First-principles data

1. β-Si$_{3}$N$_{4}$(0001) covered with NH$_{2}$ (6.0 nm⁻²) and NH (6.0 nm⁻²), band of the symmetric N-H stretch of weakly hydrogen-bonded NH2 bonded to Si (one mode per cell) at the reacting site after the step N-H* + Hf(NEtMe)4 → N-Hf(NEtMe)3* + HNEtMe, computational cell 1.5 nm² in area: DFT-PBEsol (remark: such values missed their lab check in r2SCAN+rVV10; the product may have lower forms) harmonic vibrational frequency 3393 cm^-1
2. alpha-GaN, Cd–Cd defect pair (Cd$_\text{Ga}$–Cd$_\text{Ga}$), lowest formation energy configuration for each q: DFT-HSE06 (remark: the spin is unsure; not checked against measurements) (+/0) thermodynamic transition level above the valence band edge 0.10 eV, pressure coefficient of ε(+1/0) − E$_{V}$ -4 meV/GPa, pressure derivative of the (+1/0) level depth below the conduction-band minimum 43 meV/GPa
3. the reaction CH2N* → HCN* + H* on Al/Ru-terminated RuAl(110): rev-vdW-DF2 length of the breaking C-H bond in the transition state 1.34 Å, absolute value of the transition-state imaginary frequency, frozen slab 407 cm^-1, net adsorbate charge at the transition state from Bader analysis -1.10 e, change in forward activation energy on including zero-point energy -0.15 eV
4. wurtzite ZnO [P6$_{3}$mc], Ag–Na defect pair (Ag$_\text{Zn}$–Na$_\text{Zn}$), charge -1, spin 1/2, about Cs symmetry, nucleus: Ag with 4 O at 2.02 to 2.26 Å, part of the defect and with the most spin: r²SCAN on HSE06 geometries (remark: transition-metal guests' couplings missed their lab check; sensitive to the k-mesh; rough, as it's sensitive to the k-mesh; the orbital term is left out, and may be large) isotropic ¹⁰⁷Ag hf constant 7.60 MHz, anisotropic ¹⁰⁷Ag hyperfine constant b (A$_{∥}$ = a + 2b) -23.6 MHz
5. glassy GeSe$_{2}$, one HCl molecule, at one cell's bottleneck, in a ring of 10 Ge and 10 Se atoms, centred 2.49 Å from the nearest atom of the undisturbed glass, closest contact H to Se 2.03 Å: transition-state theory on r²SCAN+rVV10 (remark: not checked against measurements; a learned potential made the glass; uncertain by an order of magnitude or more; a real film may be far more permeable) log₁₀[P/(mol m⁻¹ s⁻¹ Pa⁻¹)] (that cell, dilute gas, 200 °C) -18.4, log₁₀[P/(mol m⁻¹ s⁻¹ Pa⁻¹)] (that cell, dilute gas, 400 °C) -17.5
6. GaSb (F-43m) with Sc on 3.12% of the Ga sites (5.5×10²⁰ cm⁻³), periodic array of neutral dopants, at the undoped r2SCAN+rVV10 lattice, no spin-orbit coupling: TASK on r²SCAN geometries (remark: not checked against measurements) average energy of the resonant Sc d level in the conduction band (VBM = 0) 1.78 eV, energy above the valence band edge of the bottom of the conduction-band Sc d level 1.38 eV, upper edge of the Sc d level in the conduction band relative to the VBM 2.60 eV, occupancy of the Sc d level in the conduction band 0.0 %, Sc contribution to the Sc d-derived level in the conduction band 49 %
7. a-InGaZnO (In:Ga:Zn = 2:1:3), hydroxyl's H at interstitial H (charge -1; with two electrons trapped on metals): HSE06 on r²SCAN geometries (remark: such values missed their lab check, which had only other elements; a learned potential made the glass; most sites may ionize in a larger cell; some sites aren't minima in HSE06; most sites include a lasting rearrangement of the glass; most sites are probably less stable than at charge +1) mean magnitude of the ²H quadrupolar coupling constant C_Q over 29 sites 0.217 MHz, ²H nuclear quadrupole coupling constant C_Q (absolute value, minimum over 29 sites) 0.089 MHz, max abs(C_Q) for ²H over 29 sites 0.307 MHz, 1σ scatter of absolute ²H C_Q values over 29 sites 0.060 MHz, arithmetic mean of the ²H C_Q magnitudes at the 5 sites where the O carrying the H is bound to 2 In and 1 Zn 0.200 MHz, arithmetic mean of the ²H C_Q magnitudes at the 6 sites where the O carrying the H is bound to 1 In and 2 Zn 0.254 MHz
8. As-vacancy defect near the Al$_{2}$O$_{3}$–In$_{0.5}$Ga$_{0.5}$As(001) (cation-terminated) interface, interface 1, upper (001) surface of In$_{0.5}$Ga$_{0.5}$As, cation-terminated, adjoining Al$_{2}$O$_{3}$: site 4.9 Å within In$_{0.5}$Ga$_{0.5}$As, bonded to 2 Ga + 2 In: DFT-r2SCAN (remark: one site in one model; one charge is only metastable; not converged with the cell's size; the same calculation in HSE06 missed its lab check) thermodynamic charge-state transition energy (+3/+2) from the valence band top of In$_{0.5}$Ga$_{0.5}$As -0.25 eV
9. a-InGaO (In:Ga = 1:5), O atom (bonded to 3 Ga; 3.54 Å from the defect) at an O vacancy (charge +2; the missing O was bonded to 3 Ga; nearest metals Ga at 1.8 Å, Ga at 1.9 Å, Ga at 3.3 Å, Ga at 3.5 Å and Ga at 3.6 Å): HSE06 on r²SCAN geometries (remark: such values missed their lab check; a learned potential made the glass; includes a lasting rearrangement of the glass) oxygen-17 quadrupolar coupling C_Q 5.19 MHz
10. oxidation of the Si–Ge bond in the SiGe cluster model Si(OH)$_{3}$-Ge(GeH$_{3}$)$_{3}$ by H$_{2}$O$_{2}$ in aqueous solution, with 3 extra water molecules treated explicitly, 1 mol L⁻¹ etchant, oxidation via a multistep mechanism: ωB97M-V/C-PCM//B3LYP-D4 (remark: this method missed its lab check; in ωB97M-V/SMD it lies below a neighboring minimum, so is no barrier from that side) first transition-state free energy with respect to infinitely separated reactants (silicon–oxygen bond formation and hydrogen transfer, 25 °C) 74.9 kJ mol⁻¹
11. Mo2C [Pbcn], interstitial Rh: RPBE on r²SCAN geometries (remark: not checked against measurements) solution energy of Rh relative to bulk Rh 4.86 eV
12. α-cristobalite SiO$_{2}$(101) terminated by 4.9 non-geminal single silanol groups per nm², reaction O-Ni(C5H5)* + HCOOH → O-Ni(O2CH)* + CpH (co-reactant's ligand exchange; following O-H* + NiCp2 → O-Ni(C5H5)* + CpH; the grafted Ni is bonded to one O of the surface), slab model with a 1.63 nm² lateral cell: ωB97M-V//r²SCAN+rVV10 (remark: not checked against measurements) adsorption energy before reaction, E(adsorbed) − E(separated) -0.91 eV, net reaction energy including product desorption, from separated reactants to separated products 0.65 eV, reaction energy at the most stable site found, from separated reactants to separated products -0.08 eV, reaction energy excluding product desorption (separated reactants to adsorbed products) -0.15 eV, desorption energy of the gas-phase product 0.80 eV
13. alpha-Al2O3 [R-3c], C on Al's site next to Mg on Al's site, charge +3, C1 symmetry, local vibrational mode: the highest of 3, mainly a stretch of O-C: RPBE at r²SCAN's lattice (remark: its lab check passed, but had no case like this; the ground state's spin is unsure) harmonic frequency 1429 cm^-1
14. aqueous reaction [Sn(H$_{2}$O)$_{5}$]2+ + C$_{10}$H$_{12}$N$_{2}$O$_{8}$4- ⇄ [Sn(C$_{10}$H$_{12}$N$_{2}$O$_{8}$)]2- + 5 H$_{2}$O, ligand, in any protonation state: ethylenediaminetetraacetate: PBE0-D3(BJ)/SMD//B3LYP-D4 with no outer waters (remark: the same calculation in ωB97M-V/SMD missed its lab check; the method's mean absolute error on like measurements is 10.0 log units) log₁₀ K$_{bind}$ (25 °C) 46.8
15. Al(dmap)(CH3)2 adsorbed on Al/Ni-terminated NiAl(110) precovered with 2.4 dmap per nm², 1.64 nm² cell, dmap: 1-dimethylamino-2-propoxide: optB88-vdW//rev-vdW-DF2 (remark: the same calculation in rev-vdW-DF2 missed its lab check on clean surfaces; the layer has a lower arrangement that the search missed) adsorption energy, with more negative values meaning stronger binding -0.75 eV
16. hydrogen-passivated Si(100)-2×1 surface with one H bonded to each dimer Si atom, reaction Si-H* + SiH3(NMe2) → Si-SiH3* + HNMe2 (ligand exchange on a hydrogen-ended surface), simulation box cross-sectional area: 1.18 nm2: rev-vdW-DF2//r²SCAN+rVV10 (remark: not checked against measurements) E$_{act}$ (adsorbed reactants → TS) 0.83 eV, TS energy relative to isolated reactants 0.44 eV, E(TS) − E(adsorbed products) 0.67 eV, overall energy barrier including desorption (largest rise from any state to a subsequent one) 0.83 eV
17. a bilayer of GaSe-type Ga2SSe (Se-Ga-Ga-S from the bottom) on PtSe2 in AbC BccB stacking, sites lettered from the bottom, anions in capitals, strained to a common lattice: DFT (LDA) (remark: not checked against measurements) theoretical band gap E$_{g}$ 1.11 eV
18. parallel-plate capacitor of wurtzite-type Al$_{0.67}$Sc$_{0.33}$N(0001) with both Mo(110) plates grounded, 8 cation planes thick, ordered alloy with zigzag chains of the rarer cation, bcc Mo strained to fit the film, single domain, with 1/3 F added for each outermost cation at its top interface: TASK on r²SCAN+rVV10 geometries (remark: not checked against measurements; an interface reacted; such voltages were far off in lab checks, mostly with the wrong sign) built-in potential at zero displacement field (top minus bottom electron barrier) 0.04 V
19. RuSi [Pm$\bar{3}$m], Ta diffusing by the vacancy mechanism, Si-site substitutional–vacancy pair, vacancy also on the Si site: DFT-r2SCAN (remark: not checked against measurements; activation energies built on it missed their lab check) migration barrier in all three dimensions 4.63 eV, highest saddle-point energy for solute jumps, relative to the most stable solute–vacancy pair 4.63 eV
20. amorphous In-Ga-Zn oxide (In:Ga:Zn = 3:1:1), O atom (bonded to 3 In and 1 Zn at 2.00 to 2.33 Å), defect-free, quenched sample 7: HSE06 on r²SCAN geometries (remark: such values missed their lab check; a learned potential made the glass) oxygen-17 quadrupolar coupling C_Q 1.19 MHz
21. 4H-SiC [P6$_{3}$mc], complex formed by vanadium replacing Si and a vacant Si site, 4H polytype, charge -1, spin 1, on the hexagonal site of Si and the quasi-cubic site of Si, about Cs symmetry, nucleus: Si with 4 C at 1.83 to 1.91 Å, 3.68 Å from the atom with the most spin, mean of 2 alike: DD-PBE0 on HSE06 geometries (remark: the isotropic part lacks core polarization) ²⁹Si isotropic hyperfine coupling constant 11.7 MHz, axial spin-dipolar term b of the ²⁹Si A-tensor (A∥ = a$_{iso}$ + 2b) -0.58 MHz
22. Cs adatom on free-standing O-doped 1H-WS$_{2}$ monolayer (one upper-face S replaced by O): RPBE on r²SCAN+rVV10 geometries (remark: the same calculation in r2SCAN+rVV10 missed its lab check) E$_{b}$ at the lowest-energy site, relative to the free atom (positive = bound) 1.25 eV, transition-state energy relative to the isolated atom, for passage through the sheet 13.62 eV, most favorable site energy, adatom on the perfect sheet as reference -0.36 eV, transition-state energy for passing through the sheet, relative to an adatom on the pristine sheet 14.51 eV
23. OH⁻ attack on an AlCl₂(H₂O)-AsH₂ cluster representing AlAs with Al–As bond rupture in aqueous medium, 3 additional explicit waters, 1 M etchant, alternative (not the lowest) path, hydrolysis: ωB97M-V/C-PCM//B3LYP-D4 (remark: this method missed its lab check; the metal has fewer neighbors than in many solids, so may react far more easily than its film; the metal may hold too few waters; ωB97M-V's barriers on metals are below measured ones) Δ‡G at 25 °C (greatest increase from the reactants or any preceding local minimum) 58.0 kJ mol⁻¹
24. Ge-I, Al–F defect pair (Al$_\text{Ge}$–F$_\text{i}$), lowest formation energy configuration for each q: DD-r²SCAN lowest principal value of the force dipole tensor at defect charge q = 0 (positive when it dilates the crystal) 5.4 eV, P$_{2}$ (q = 0), elastic dipole tensor eigenvalue with P$_{1}$ ≤ P$_{2}$ ≤ P$_{3}$ (positive for expansion) 5.5 eV, P$_{1}$ in the 0 charge state (elastic dipole principal values ordered P$_{1}$ ≥ P$_{2}$ ≥ P$_{3}$, positive for dilatation of the crystal) 13.9 eV
25. amorphous In-Zn oxide (In:Zn = 5:1), In atom (neighbours O at 2.07, 2.17, 2.19 and 2.20 Å; H at 1.87 Å; nearest metal In at 3.04 Å; 1.87 Å from the defect) at interstitial H (charge -1; as H on metal; nearest metals In at 1.9 Å, In at 2.0 Å, Zn at 2.7 Å, In at 3.2 Å and In at 3.4 Å): HSE06 on r²SCAN geometries (remark: such values missed their lab check, which had only other elements; a learned potential made the glass; usually not the lowest form at this charge) ¹¹⁵In quadrupolar coupling constant C_Q 262 MHz, quadrupolar asymmetry 0.69
26. clean m-HfO$_{2}$($\bar{1}$11), surface Hf atom (bonded to H and 6 O; 0.9 Å below the adsorbate-free surface's top heavy atom) beside intact adsorbed SiH(NMe2)3, coverage = 0.76/nm2: HSE06 ΔSCF on r²SCAN+rVV10 geometries (remark: its lab check passed, but had no case like this; its calibration, in a metal, may not carry over; less sure for a transition metal in a compound) Hf 4f7/2 binding energy (referenced to the vacuum level of the adsorbate-free surface, calibrated to one measured line) 21.21 eV
27. reaction Ti(N(CH3)2)3(Cp)* → Ti(N(CH3)2)2(Cp)* + N(CH3)2* on Si-terminated C54-TiSi2(111) precovered with 13.2 H per nm², slab area 1.82 × 10⁻¹⁴ cm² per cell: optB88-vdW//rev-vdW-DF2 (remark: the same calculation in rev-vdW-DF2 missed its lab check on clean surfaces' barriers; the surface itself rearranges; the layer rearranges into a lower form than its reference; counts from the reactant's rearranged layer; the top may be too high, as its layer is in a higher form than the reactant's; the search may have missed a lower arrangement of the layer; may include a further rebuilding of the surface) E$_{a}$ from the adsorbed reactant 1.38 eV
28. Si-N cleavage reaction in silicon nitride wet etching by aqueous H$_{2}$PO$_{4}$⁻ (model cluster Si(NH$_{2}$)(OH)$_{2}$-N(SiH$_{3}$)$_{2}$), microsolvated by 3 extra waters, 1 mol/L etchant, associative route: ωB97M-V/SMD//B3LYP-D4 (remark: this method missed its lab check) G$_{rel}$ of the product complex (25 °C, reference: infinitely separated reactants) -15.5 kJ mol⁻¹
29. SiF$_{3}$CH$_{3}$ adsorbed on a Si-terminated ZrSi$_{2}$(021) slab (axes c < a < b): RPBE//rev-vdW-DF2 (remark: the same calculation in rev-vdW-DF2 missed its lab check) adsorption energy, with more negative values meaning stronger binding 0.11 eV, formation energy referenced to gas-phase CH$_{4}$, SiH$_{4}$, HF and H$_{2}$ -3.27 eV
30. atomic oxygen on the Si-terminated (011) surface of IrSi (lattice axes b < a < c), precovered with 2.5 OH per nm², slab area 1.57 × 10⁻¹⁴ cm² per cell: optB88-vdW//rev-vdW-DF2 (remark: the same calculation in rev-vdW-DF2 missed its lab check on clean surfaces) reaction energy of formation from gaseous H$_{2}$O and gaseous H$_{2}$ -0.02 eV, coverage-induced change in adsorption energy from the clean surface (positive if weaker) -0.09 eV
31. zincblende ZnSe, P replacing Zn (P$_\text{Zn}$), charge state +1, free-carrier scattering neglected, defect concentration 1 × 10²⁰ cm⁻³, T = 300 K, RTA: r²SCAN + T-matrix and Boltzmann transport (remark: this method missed its lab check on dopants that give free carriers; the defect's scattering is probably a little low) frequency up to which the spectral thermal conductivity integrates to 50% of κ$_{lat}$ 1.9 THz, phonon MFP Λ at κ$_{cum}$/κ$_{L}$ = 50% 48 nm
32. initially clean Mo(110) surface with S at a coverage of 7.2 × 10¹⁴ cm⁻², recoil ejection of MoS from the surface, outward kick normal to the surface on all of MoS including shared ligands, 10 Mo-Mo, 1 Mo-S, 3 S-Mo bonds to the surface, Mo 1.72 Å below the highest atom, A = 0.84 nm², T = 0 K: r²SCAN molecular dynamics (remark: not checked against measurements) estimated outward translational kinetic energy of emitted MoS far from the surface, given a recoil of 11.58 eV 0.50 eV, estimated outward translational kinetic energy of emitted MoS far from the surface, given a recoil of 14.6 eV 3.70 eV